Simulation summary

With PBE0-D3(BJ)//ωB97X-D3(BJ), we obtain for the gas-phase reaction Al(CH3)3 + Si(OH)(OSiH3)3 → Al(CH3)2(OH) + Si(CH3)(OSiH3)3 (second reactant: a molecular model of a lone silanol; surface modeled: silica) (remark: not checked against measurements) an enthalpy of the singlet transition state relative to the separated reactants at 298 K of 10.5 kJ mol⁻¹.
Calculations on the etch reaction ZnO(s) + 2 HCl(g) + 2 CO(g) → ZnCl2(CO)2(g) + H2O(g) of solid ZnO (P63mc) with rev-vdW-DF2//r²SCAN+rVV10 (remark: only r2SCAN+rVV10 has a lab check's verdict) yield a ΔE_rxn per atom removed (overall reaction) of -0.45 eV.
Calculations on the reaction Si-O + HF → Si-F + H-O of one molecule with one Si-O bond in amorphous Si4O5N2 (at one 1.59 Å bond picked as typical, with the attacked Si bonded to 4 O, and the leaving O to 2 Si at an angle of 128° to the bond) with r²SCAN on r²SCAN+rVV10 geometries (remark: not checked against measurements; a learned potential made the glass) yield an energy of the pre-reaction complex relative to the gas-phase molecule and the bare glass of -0.27 eV.
Calculations on tetragonal (P42/nmc) ZrO2 doped with 3.12 at.% Ge (cation basis) (0 GPa, Zr31GeO64 quasirandom supercell, single configuration) with DFT-HSE06 (remark: not checked against measurements) yield a shortest lattice parameter of the pseudocubic cell of 5.070 Å, an intermediate pseudo-cubic cell parameter of 5.070 Å and a longest pseudocubic axis of 5.197 Å.
With LAK on r²SCAN geometries, we obtain for a Zn atom (bonded to 5 O; to 4 O without the defect; 2.59 Å from the defect) at interstitial H (charge -1; as a hydroxyl; nearest metals Zn at 2.6 Å, Ga at 2.6 Å, In at 2.8 Å, Ga at 2.9 Å and Zn at 3.3 Å) in a-In–Ga–Zn–O with cation ratio In:Ga:Zn = 3:2:1 (remark: such values missed their lab check; a learned potential made the glass; metals trap two of the electrons, and in HSE06 such forms are almost never as stable as charge +1; includes a lasting rearrangement of the glass) a ⁶⁷Zn quadrupole coupling C_Q (eQV_zz/h) of 20.0 MHz.
With HSE06 (relaxed in HSE06), we obtain for the F-for-O substitution in amorphous In-Zn oxide with 1 In to every 1 Zn (averaged across sites) (remark: a learned potential made the glass; not checked against measurements) an O vacancy filling energy relative to ½F2 (q = +2 empty, q = +1 filled, EF at the CBM, negative if exothermic) of -4.25 eV.
Calculations on a Si dangling bond (backed by three Si) near the interface of SiO2 on Si0.75Ge0.25(001) strained to Si (0.8 Å into the Si0.75Ge0.25 from interface 2, total charge 0, reaction: Si• + H2 → Si-H + H) with r²SCAN+rVV10 (remark: one path at one site in one model; the released atom ends up bonded, not free; an end point may not be fully relaxed; the path dips below its end; the same calculation in HSE06 missed its lab check) yield an EFS − E(DB⁰) − E(H2, gas) of 0.38 eV.
Calculations on W_Si in 4H-silicon carbide (4H polytype, charge -1, spin 3/2, on the hexagonal site of Si, about C3v symmetry, nucleus: Si with 4 C at 1.85 to 1.90 Å, 3.13 Å from the atom with the most spin, mean of 3 alike) with DD-PBE0 on HSE06 geometries (remark: the isotropic part lacks core polarization) yield an isotropic HFCC of ²⁹Si of -7.65 MHz and an axial component b of the ²⁹Si hyperfine tensor (A∥ = a + 2b) of -0.68 MHz.
Calculations on the elementary step HCOOH* → CHOH* + O* over Ru(0001) in the presence of 1.3 adsorbed PhEt molecules per nm² (1.59 nm² cell, PhEt: ethylbenzene) with r²SCAN+rVV10//rev-vdW-DF2 (remark: not checked against measurements; an adsorbed state may be short-lived) yield an energy change of the surface reaction, each species adsorbed on its own of -0.65 eV.
With DFT-HSE06, we obtain for Ru_i in zinc-blende boron phosphide (F-43m) (atoms exchanged with reservoirs of the pure elements) (remark: a lower state may be missing; a hybrid suits this metal reservoir poorly; not checked against measurements) a ΔHf (EF = E_VBM + Eg/2) of 5.21 eV, a q minimizing the formation energy E_f(q) at EF = Eg/2 above the VBM of 0.00 e, a formation energy at the VBM for charge state +1 of 4.55 eV, a formation energy at the VBM for charge state 0 of 5.21 eV and a formation energy at the VBM for charge state -1 of 6.90 eV.
With unimolecular rate theory on ωB97M-V//PBE0-D3(BJ), we obtain for gaseous CH3C(O)CHCO (10 Pa in 100 Pa of N2) (remark: this method missed its lab check on main-group rates; faster routes may be missing; the fastest channel needs a change of spin, so may be far slower; a ground state's spin is unsure) a log10 of the upper-bound overall first-order rate of one-step unimolecular decomposition in s⁻¹ at 100 °C of -26.1, a log10 of the upper-bound overall first-order rate of one-step unimolecular decomposition in s⁻¹ at 200 °C of -16.7, a log10 of the upper-bound overall first-order rate of one-step unimolecular decomposition in s⁻¹ at 300 °C of -10.6, a log10 of the upper-bound overall first-order rate of one-step unimolecular decomposition in s⁻¹ at 400 °C of -6.3 and a temperature at which the upper bound on the total single-step unimolecular decomposition rate constant reaches 0.01 s⁻¹ of 550 °C.
With r²SCAN+rVV10, we obtain for the Ru monomer on monolayer MoS2 (remark: this method missed its lab check on barriers) an activation energy for adatom hopping along the easiest direction of 0.875 eV.
Calculations on the reaction HF(g) → HF(surface, split or whole) on HF-treated bixbyite In2O3(111) (bare before treatment, 0.6 HF/nm² adsorbed) (surface area of 1.78 nm² per cell) with RPBE//r²SCAN+rVV10 (remark: not checked against measurements) yield a ΔEr averaged over coverage from 0 to this value of -1.50 eV.
Calculations on an isolated neutral Kr–Os atom pair (lowest state found, repulsive part of V(R), classical collision of moving Kr with stationary Os, lab-frame projectile energy) with scalar-relativistic r²SCAN (remark: not checked against measurements) yield a nuclear stopping cross-section Sn(E) at E = 144 eV of 304 eV Å², a nuclear stopping cross-section Sn(E) at E = 432 eV of 593 eV Å², a nuclear stopping cross-section Sn(E) at E = 1441 eV of 1120 eV Å² and a nuclear stopping cross-section Sn(E) at E = 4322 eV of 1860 eV Å².
With DFT-r2SCAN, we obtain for ZrO2:(Y,Ta) in the polar Pca2₁ phase, on 6.25% and 6.25% of cation sites respectively (0 GPa, Zr28Y2Ta2O64 quasirandom supercell, single configuration) (remark: not checked against measurements) a one third of the trace of the optical dielectric tensor of 5.02.
Calculations on an isolated pair of neutral Sr and Au atoms (lowest electronic state found, head-on collision, by centre-of-mass energy) with scalar-relativistic PBE0 (remark: not checked against measurements) yield a closest-approach distance at 1000 eV of 0.718 Å and a closest-approach distance at 3000 eV of 0.523 Å.
Calculations on Mo(110)-(2×1)-O (0.5 ML, threefold hollow sites) after adsorption of 14.3 F atoms/nm² (surface area of 1.12 nm² per cell) with r²SCAN+rVV10 (remark: a rebuilt layer, which a real surface needn't reach) yield an average Bader charge on added F atoms coordinated to 2 Mo of -0.64 e and a mean F-Mo bond distance for added F coordinated to 2 Mo of 2.051 Å.
Calculations on the aqueous cleavage of the Si-O bond of Si(CH3)2(CH2OC(O)(C(CH3)(=CH2)))-OCH3 by OH⁻ (3 additional explicit H₂O, etchant at 1 mol L⁻¹, associative reaction path) with PBE0-D3(BJ)/SMD//B3LYP-D4 (remark: this method missed its lab check) yield a G_rel of the reactant complex (RC) at 25 °C, with the infinitely separated reactants set to zero of 28.6 kJ mol⁻¹, an activation free energy from the separated reactants to the first transition state (Si–O bond formation) at 25 °C of 60.7 kJ mol⁻¹, a relative Gibbs energy of the intermediate adduct (25 °C, separated reactants taken as zero) of 52.5 kJ mol⁻¹, a Gibbs energy of the Si–O cleavage transition state (TS2) at 25 °C measured from the reactants at infinite separation of 54.0 kJ mol⁻¹ and a Gibbs free energy of the product complex relative to the separated reactants at 25 °C of -2.7 kJ mol⁻¹.
With r²SCAN+rVV10, we obtain for the reaction Si-H* + SiH4 → Si-SiH3* + H2 on Si(110), with one H on each top Si atom (1.25 nm² cell) a H-H separation at the saddle point (bond formed in the reaction) of 1.11 Å, a Si-Si separation at the saddle point (bond formed in the reaction) of 2.74 Å, a Si-H interatomic distance at the TS geometry (shorter of two bonds broken in the reaction) of 1.69 Å, a silicon–hydrogen distance in the transition state for the longer of the two such bonds broken in the reaction of 1.90 Å, a TS imaginary frequency (lower bound) of 1434 cm-1 and a ZPE correction to ETS (reference: separated reactants) of -0.02 eV.
Calculations on the elementary step SiH2F2* + * → SiHF2* + H* on Ir(211) with harmonic transition-state theory on RPBE//rev-vdW-DF2 (remark: it probably has a faster way to split; the saddle is mainly another motion than the bond's breaking; the reactant is unbound in this method, so this means little) yield a log10(k1/s⁻¹), forward step, T = 200 °C of 12.6, a log10(k1/s⁻¹), forward step, T = 300 °C of 12.5 and a log10(k1/s⁻¹), forward step, T = 400 °C of 12.5.
Calculations on SiGe (space group F-43m) doped with 7.3×10²⁰ cm⁻³ C occupying 3.12% of the Si sublattice (ordered alloy phase, periodic dopants in the neutral charge state, undoped r2SCAN lattice vectors, spin-orbit effects omitted) with LAK on r²SCAN geometries (remark: the same calculation in HSE06 missed its lab check; other states lie between the host-like edges) yield a calculated ΔEg on doping (host-like band edges) of -0.008 eV.
Calculations on the reaction N-H* + Hf(OtBu)4 → N-Hf(OtBu)3* + tBuOH (Hf(OtBu)4 = tetrakis(tert-butoxo)hafnium) on β-Si3N4(0001) with 6.0 × 10¹⁴ cm⁻² OH and 6.0 × 10¹⁴ cm⁻² NH (A = 1.50 nm² per cell) with rev-vdW-DF2//r²SCAN+rVV10 (remark: not checked against measurements; the slab has a lower form) yield a reaction energy between isolated reactants and isolated products of -0.04 eV.
Calculations on an isolated neutral Pd–Lu atom pair (ΔE = E_pair − ΣE_atom, lowest electronic state identified) with scalar-relativistic r²SCAN (remark: not checked against measurements) yield an interatomic potential at 1.4 Å of 29.13 eV, an interatomic potential at 1.5 Å of 16.41 eV, an interatomic potential at 1.6 Å of 8.379 eV, an interatomic potential at 1.8 Å of 0.235 eV, an interatomic potential at 2 Å of -2.768 eV and an interatomic potential at 2.2 Å of -3.660 eV.
With rev-vdW-DF2, we obtain for SiH2N(C(CH3)(NCH(CH3)2))(CH(CH3)2) adsorbed on Cu(111) a shortest interfacial N–Cu bond, adsorbate N to surface Cu of 2.10 Å, a shortest interfacial Si–Cu bond, adsorbate Si to surface Cu of 2.41 Å, a longest carbon-carbon bond length in the adsorbate of 1.53 Å, a maximum C-N bond length within the adsorbate of 1.49 Å, a length of the N–Si bond in the adsorbed state of 1.81 Å and a maximum Si-H bond length within the adsorbate of 1.51 Å.